Compound & Symmetry & Case & Method & Result \\
\hline
(11-20)-oriented Si2CGe surface & P3m1, trigonal & 3.5 Å film & SevenNet-0 (machine-learned potential) & surface energy γ 0.85 J m-2 \\
Pb3ZrHf2O9 & Amm2 & - & MACE-MPA-0 (machine-learned potential) & V/N 14.8 Å^3/atom \\